Compound, Space group, System, Functional, Remark, Result
amorphous In-Zn oxide (In:Zn = 5:1), -, "O atom (bonded to 4 In; 2.52 Å from the defect) at interstitial H (charge -1; as H on metal; nearest metals In at 1.8 Å, In at 2.3 Å, In at 2.5 Å, In at 3.1 Å and In at 3.1 Å)", r²SCAN, such values missed their lab check; a learned potential made the glass; usually not the lowest form at this charge; includes a lasting rearrangement of the glass, C_Q (e²qQ/h) of ¹⁷O -1.42 MHz; electric field gradient asymmetry parameter 0.35
rutile SnO2, P42/mnm, "Tc on Sn's site, charge +1, spin 1, about C2h symmetry, nucleus: O with 1 Tc at 1.95 Å and 2 Sn at 2.14 Å, 1.95 Å from the atom with the most spin, mean of 2 alike", HSE06, -, isotropic ¹⁷O hyperfine constant A_iso 2.88 MHz; A_dip(¹⁷O) (A∥ = A_iso + 2A_dip) -3.45 MHz; ¹⁷O C_Q 3.55 MHz; asymmetry parameter η 0.60; Voronoi spin population of the atom 0.005 electrons; integrated s spin density inside the atomic PAW sphere -0.001 electrons
CH3CH2CH2CH on Ir(100), -, -, optB88-vdW//rev-vdW-DF2, the same calculation in rev-vdW-DF2 missed its lab check, formation energy ΔE_f with respect to gaseous CH4 and H2 1.87 eV
single zirconium atom substituted into the palladium lattice 1.9 Å beneath the (100) face, -, -, RPBE on rescaled rev-vdW-DF2 geometries, the same calculation in rev-vdW-DF2 missed its lab check on pure metals, Zr_Pd defect formation energy with chemical potentials from solid Zr and solid Pd -4.08 eV; segregation energy ΔE_seg referenced to a like site 3.9 Å beneath the surface (negative values favour this site) -0.25 eV
AlI3 on the Al/Ir-terminated (110) surface of IrAl at an initial I coverage of 4.9 atoms nm⁻², -, periodic surface cell of 1.02 square nanometres, r2SCAN+rVV10//rev-vdW-DF2, the same calculation in rev-vdW-DF2 missed its lab check on clean surfaces; it may split as it lands, "E_ads − E_ads(clean surface), positive if weaker 2.72 eV"
GaN (gallium(III) nitride), -, "nearest-neighbor Sc_Ga–F_i pair, charge 0, spin 1/2, about Cs symmetry, nucleus: Ga with 4 N at 1.95 to 1.96 Å, 2.7 Å from the atom with the most spin", HSE06, this charge is never the stable one; the isotropic part lacks core polarization, principal value of A(⁶⁹Ga) closest to zero -23.5 MHz; ⁶⁹Ga A-tensor eigenvalue of intermediate magnitude -25.1 MHz; ⁶⁹Ga A-tensor eigenvalue of largest magnitude -26.1 MHz
β-Ga2O3, C2/m, "Cd on Ga's site, in its lowest form at each charge", HSE06, the supercell may bias an open shell's anisotropy; not checked against measurements, "lowest eigenvalue of the elastic dipole tensor in charge state +1, with the Fermi level at the VBM (positive for lattice expansion) 7.0 eV; intermediate principal value of the elastic dipole tensor (positive = expansive) for charge state +1, Fermi level at the VBM 11.0 eV; largest eigenvalue of the defect force-dipole tensor at charge +1, with the Fermi level at the valence band edge (positive when the defect expands the lattice) 11.7 eV"
GaP (gallium(III) phosphide), -, "Ge_P defect, charge 0, spin 1/2, about C1 symmetry, nucleus: P with 4 Ga at 2.35 to 2.37 Å, 3.83 Å from the atom with the most spin", HSE06, sensitive to the k-mesh; the isotropic part lacks core polarization, ³¹P A-tensor principal component of least magnitude 4.56 MHz; intermediate-magnitude principal value of the ³¹P hyperfine tensor 4.63 MHz; strongest principal phosphorus-31 hyperfine coupling 40.4 MHz
a shorted capacitor of polar (Pca21) ZrO2 (001) between Ti-ended TiN(111) electrodes, -, "8 cation planes thick, rock-salt TiN strained to fit the film, abrupt single-domain model, polarization counted from cubic fluorite, with 1/2 O removed and 1/2 N added for each outermost cation at its top interface", RPBE on r2SCAN+rVV10 geometries, "not checked against measurements; a band edge is near the Fermi level in r2SCAN+rVV10, so carriers may spill into the film; electrons in the film probably pin an interface's barrier", difference in average electron barrier height of the two interfaces (polarization up minus down) -0.08 eV
a-SiO2 surface at a coverage of 4.1 OH/nm², -, "band of the N-C stretch of CH3 bonded to N (mixed with the N-C stretch of CH2 bonded to C and N; the higher in wavenumber of 2 such; one mode per cell) at the reacting site before the step O-H* + O-Hf(NEtMe)3* → (O)2Hf(NEtMe)2* + HNEtMe (earlier: Hf(NEtMe)4 binds at O-H and loses NEtMe as HNEtMe), slab model with a cell area of 1.5 nm²", PBEsol, "one small patch, and a learned potential made the glass", average bond length for the stretching mode 1.460 Å
NH2 adsorbed on Mo(110) precovered with 1.1 PhMe per nm², -, periodic surface cell of 1.75 square nanometres, RPBE//rev-vdW-DF2, the same calculation in rev-vdW-DF2 missed its lab check on clean surfaces; the clean surface's cell may differ in width, "E_ads − E_ads(clean surface), positive if weaker 0.08 eV"
amorphous gallium zinc oxide with an atomic Ga:Zn ratio of 1:5, -, "Zn atom (bonded to 4 O; 3.75 Å from the defect) at interstitial H (charge +1; as a hydroxyl; nearest metals Zn at 2.4 Å, Zn at 2.5 Å, Zn at 2.5 Å, Zn at 2.6 Å and Zn at 2.6 Å)", LAK on r2SCAN geometries, such values missed their lab check; a learned potential made the glass, C_Q(⁶⁷Zn) 20.2 MHz
reaction Si3H8* → SiH3SiH2* + SiH3* on Si-terminated IrSi(011) (axes b < a < c) precovered with 7.6 Si per nm², -, periodic surface cell of 1.57 square nanometres, rev-vdW-DF2, this method missed its lab check on clean surfaces' barriers, energy barrier for the surface reaction from the adsorbed initial state 0.67 eV; reverse activation barrier from the separately adsorbed products 1.78 eV; energy of the activated complex relative to the reactant in the gas phase 0.07 eV
cubic Mo3Si (trimolybdenum silicide), No. 223, "calcium diffusion via vacancies, Mo-site substitutional–vacancy pair, vacancy also on the Mo site", r²SCAN, this method missed its lab check, activation energy of diffusion at a fixed vacancy concentration 2.65 eV
gaseous WO2(OH)(OtBu), -, name: (tert-butoxo)(hydroxo)dioxotungsten, binary-encounter-Bethe (BEB) theory on G0W0 levels//ωB97X-D3(BJ), not checked against measurements, "k_iz (Maxwellian, T_e = 2 eV) 2.6e-16 m³/s; k_iz (Maxwellian, T_e = 3 eV) 2.8e-15 m³/s; k_iz (Maxwellian, T_e = 5 eV) 2.2e-14 m³/s; k_iz (Maxwellian, T_e = 10 eV) 1.3e-13 m³/s"
amorphous In-Ga-Zn oxide (In:Ga:Zn = 1:4:1), -, "O atom (bonded to 1 In and 2 Ga; 3.37 Å from the defect) at an O vacancy holding two H (charge 0; as two H on metals; the missing O was bonded to 1 In, 1 Ga and 2 Zn; nearest metals Zn at 1.9 Å, Zn at 2.0 Å, In at 2.2 Å, Ga at 2.3 Å and Ga at 3.6 Å)", LAK on r2SCAN geometries, such values missed their lab check; a learned potential made the glass; includes a lasting rearrangement of the glass, C_Q (e²qQ/h) of ¹⁷O 4.99 MHz
NH2/NH-terminated β-Si3N4(10-10) with 4.5 NH2 nm⁻² and 4.5 NH nm⁻², -, "O atom (bonded to N and Si of the surface) of adsorbed atomic O, adsorbate coverage of 0.76 per nm²", r2SCAN ΔSCF on r2SCAN+rVV10 geometries, "its lab check passed, but had no case like this; at best metastable, as a reacted form is lower; a bond of the surface opens; less sure, as electrons probably drifted into a level that the hole pulls down", "E_B(O 1s) (adsorbate-free surface E_vac = 0, calibrated to one experimental line) 536.43 eV"
tetragonal NbAl3 (niobium trialuminide), No. 139, "Be_Al defect, most favorable crystallographically distinct site", r²SCAN, not checked against measurements, solution energy of Be relative to bulk Be and bulk Al 0.78 eV
first transition state in the aqueous cleavage of the Si-Si bond of Si(OH)3-Si(SiH3)(GeH3)2 (a cluster model of SiGe) by F⁻, -, "3 further explicit waters, etchant at 1 mol/L, associative path; at this point: Si-F forms", B3LYP-D4/C-PCM, -, length of the Si–Si bond to the leaving group 2.337 Å; magnitude of the unstable-mode frequency 138 cm-1; bond-forming Si–F distance 2.230 Å; angle between the forming bond and the leaving-group bond 80 °
Si2N2O, Cmc21, "Co on Si's site, net spin 4 μB at charge -1 and 3 μB at charge -2", HSE06, -, configuration-coordinate difference ΔQ between the q = -1 and q = -2 equilibrium geometries 1.27 amu^½ Å; ΔR_max between charge states -1 and -2 0.17 Å
3R-like MoSi2N4 homobilayer with the stacking sequence AbBcBbA BcCaCcB, -, "P = 1 GPa along the layer normal, ABC notation starting at the bottom, uppercase for anion sites", rev-vdW-DF2, not checked against measurements, "vdW gap d_vdW (atomic plane to atomic plane) 2.902 Å; Δφ (electrostatic potential in vacuum, above minus below) 169.0 mV; ω_shear (rigid layers) 20.0 cm-1; interlayer breathing mode of rigid layers 38.0 cm-1; interlayer electrostatic potential difference (top minus bottom, averaged over each layer's atoms) 164.7 mV"
InP, F-43m, "interstitial Li at the In core of the 90° Shockley partial, Burgers vector 1/6⟨112⟩, line along ⟨110⟩, glide plane (111), core structure: glide set, with the double-period reconstruction, one defect per 16.7 Å of line", dielectric-dependent r2SCAN hybrid on r2SCAN geometries, "the same calculation in r2SCAN missed its lab check in Si; includes the potential of a charged line, which depends on the cell", "E_b to the dislocation (q = +1, E_b > 0 attractive) 0.36 eV"
"Si(100)-(2×1), with one H on each dimer atom", -, "band of the Si-H stretch of SiH bonded to three Si (5 modes per cell) at the reacting site before the step Si-H* + MoOCl4 → Si-MoOCl3* + HCl, 1.2 nm² cell", PBEsol, -, intensity-weighted average harmonic wavenumber 2097 cm-1
gaseous GaMe(SH), -, name: methyl(sulfanyl)gallium, G0W0@ωB97X-D3(BJ)//ωB97X-D3(BJ), not checked against measurements, "binding energy of occupied level 1, counted from the highest, with levels of like energy grouped 7.7 eV; binding energy of occupied level 2, counted from the highest, with levels of like energy grouped 9.8 eV; binding energy of occupied level 3, counted from the highest, with levels of like energy grouped 10.2 eV; binding energy of occupied level 4, counted from the highest, with levels of like energy grouped 10.8 eV; binding energy of occupied level 5, counted from the highest, with levels of like energy grouped 12.6 eV; binding energy of occupied level 6, counted from the highest, with levels of like energy grouped 13.1 eV"